gaseous SbCl2(OMe), name: dichloro(methoxo)antimony; binary-encounter-Bethe (BEB) theory on G0W0 levels//ωB97X-D3(BJ) (remark: not checked against measurements); electron energy at the peak of the ionization cross section: 70 eV
gaseous C6F12O, name: perfluoro(2-methyl-3-pentanone); binary-encounter-Bethe (BEB) theory on G0W0 levels//ωB97X-D3(BJ) (remark: not checked against measurements); electron energy at the peak of the ionization cross section: 118 eV
gaseous SnCl2(AsH3), name: (arsine)dichlorotin; binary-encounter-Bethe (BEB) theory on G0W0 levels//ωB97X-D3(BJ) (remark: not checked against measurements); electron energy at the peak of the ionization cross section: 59 eV
gaseous GaOBr, name: bromooxogallium; binary-encounter-Bethe (BEB) theory on G0W0 levels//ωB97X-D3(BJ) (remark: not checked against measurements); electron energy at the peak of the ionization cross section: 76 eV
gaseous SrCp, name: (cyclopentadienyl)strontium; binary-encounter-Bethe (BEB) theory on G0W0 levels//ωB97X-D3(BJ) (remark: not checked against measurements); electron energy at the peak of the ionization cross section: 56 eV
gaseous HI, name: hydrogen iodide; binary-encounter-Bethe (BEB) theory on G0W0 levels//ωB97X-D3(BJ) (remark: not checked against measurements); electron energy at the peak of the ionization cross section: 54 eV
gaseous AlCl(OSiH3), name: chloro(siloxo)aluminium; binary-encounter-Bethe (BEB) theory on G0W0 levels//ωB97X-D3(BJ) (remark: not checked against measurements); electron energy at the peak of the ionization cross section: 67 eV
gaseous n-C3F7I, name: heptafluoro-1-iodopropane; binary-encounter-Bethe (BEB) theory on G0W0 levels//ωB97X-D3(BJ) (remark: not checked against measurements); electron energy at the peak of the ionization cross section: 100 eV
gaseous BrCl, name: bromine monochloride; binary-encounter-Bethe (BEB) theory on G0W0 levels//ωB97X-D3(BJ) (remark: not checked against measurements); electron energy at the peak of the ionization cross section: 65 eV
gaseous As(tBu), name: (tert-butyl)arsenic; binary-encounter-Bethe (BEB) theory on G0W0 levels//ωB97X-D3(BJ) (remark: not checked against measurements); electron energy at the peak of the ionization cross section: 66 eV
gaseous PO(OMe)2, name: dimethoxooxophosphorus; binary-encounter-Bethe (BEB) theory on G0W0 levels//ωB97X-D3(BJ) (remark: not checked against measurements); electron energy at the peak of the ionization cross section: 84 eV
gaseous SnF4(thf), name: tetrafluoro(tetrahydrofuran)tin; binary-encounter-Bethe (BEB) theory on G0W0 levels//ωB97X-D3(BJ) (remark: not checked against measurements); electron energy at the peak of the ionization cross section: 94 eV
gaseous PHMe, name: hydrido(methyl)phosphorus; binary-encounter-Bethe (BEB) theory on G0W0 levels//ωB97X-D3(BJ) (remark: not checked against measurements); electron energy at the peak of the ionization cross section: 62 eV
gaseous SiH3(NSi2H6), name: trisilylamine (TSA); binary-encounter-Bethe (BEB) theory on G0W0 levels//ωB97X-D3(BJ) (remark: not checked against measurements); electron energy at the peak of the ionization cross section: 64 eV
gaseous SnF2I, name: difluoroiodotin; binary-encounter-Bethe (BEB) theory on G0W0 levels//ωB97X-D3(BJ) (remark: not checked against measurements); electron energy at the peak of the ionization cross section: 72 eV
gaseous GaMe(NH3), name: ammine(methyl)gallium; binary-encounter-Bethe (BEB) theory on G0W0 levels//ωB97X-D3(BJ) (remark: not checked against measurements); electron energy at the peak of the ionization cross section: 68 eV
gaseous TeO2Cl, name: chlorodioxotellurium; binary-encounter-Bethe (BEB) theory on G0W0 levels//ωB97X-D3(BJ) (remark: not checked against measurements); electron energy at the peak of the ionization cross section: 78 eV
gaseous TeCl(OtBu), name: (tert-butoxo)chlorotellurium; binary-encounter-Bethe (BEB) theory on Hartree-Fock orbitals with an ωB97M-V threshold (remark: not checked against measurements); electron energy at the peak of the ionization cross section: 72 eV
gaseous TeO(OH), name: hydroxooxotellurium; binary-encounter-Bethe (BEB) theory on G0W0 levels//ωB97X-D3(BJ) (remark: not checked against measurements); electron energy at the peak of the ionization cross section: 78 eV
gaseous C6F14, name: perfluorohexane; binary-encounter-Bethe (BEB) theory on G0W0 levels//ωB97X-D3(BJ) (remark: not checked against measurements); electron energy at the peak of the ionization cross section: 120 eV
gaseous BH3(PMe3), name: trihydrido(trimethylphosphine)boron; binary-encounter-Bethe (BEB) theory on G0W0 levels//ωB97X-D3(BJ) (remark: not checked against measurements); electron energy at the peak of the ionization cross section: 68 eV
gaseous Al(CF3)2, name: bis(trifluoromethyl)aluminium; binary-encounter-Bethe (BEB) theory on G0W0 levels//ωB97X-D3(BJ) (remark: not checked against measurements); electron energy at the peak of the ionization cross section: 106 eV
gaseous SbH2Me, name: dihydrido(methyl)antimony; binary-encounter-Bethe (BEB) theory on G0W0 levels//ωB97X-D3(BJ) (remark: not checked against measurements); electron energy at the peak of the ionization cross section: 58 eV
gaseous TeH(NiPr2), name: (diisopropylamido)hydridotellurium; binary-encounter-Bethe (BEB) theory on G0W0 levels//ωB97X-D3(BJ) (remark: not checked against measurements); electron energy at the peak of the ionization cross section: 68 eV
gaseous SiF4(thf), name: tetrafluoro(tetrahydrofuran)silicon; binary-encounter-Bethe (BEB) theory on G0W0 levels//ωB97X-D3(BJ) (remark: not checked against measurements); electron energy at the peak of the ionization cross section: 94 eV
gaseous AlHMe2, name: hydridodimethylaluminium (DMAH); binary-encounter-Bethe (BEB) theory on G0W0 levels//ωB97X-D3(BJ) (remark: not checked against measurements); electron energy at the peak of the ionization cross section: 64 eV
gaseous tBuOH, name: tert-butanol; binary-encounter-Bethe (BEB) theory on G0W0 levels//ωB97X-D3(BJ) (remark: not checked against measurements); electron energy at the peak of the ionization cross section: 78 eV
gaseous SiH2(NMe2)2, name: bis(dimethylamino)silane; binary-encounter-Bethe (BEB) theory on G0W0 levels//ωB97X-D3(BJ) (remark: not checked against measurements); electron energy at the peak of the ionization cross section: 72 eV
gaseous AlCl(NHMe), name: chloro(methylamido)aluminium; binary-encounter-Bethe (BEB) theory on G0W0 levels//ωB97X-D3(BJ) (remark: not checked against measurements); electron energy at the peak of the ionization cross section: 66 eV
gaseous SiEtF, name: ethylfluorosilicon; binary-encounter-Bethe (BEB) theory on G0W0 levels//ωB97X-D3(BJ) (remark: not checked against measurements); electron energy at the peak of the ionization cross section: 75 eV
gaseous SeMe(NiPr2), name: (diisopropylamido)(methyl)selenium; binary-encounter-Bethe (BEB) theory on Hartree-Fock orbitals with an ωB97M-V threshold (remark: not checked against measurements); electron energy at the peak of the ionization cross section: 72 eV
gaseous BMeI2, name: diiodo(methyl)borane; binary-encounter-Bethe (BEB) theory on G0W0 levels//ωB97X-D3(BJ) (remark: not checked against measurements); electron energy at the peak of the ionization cross section: 58 eV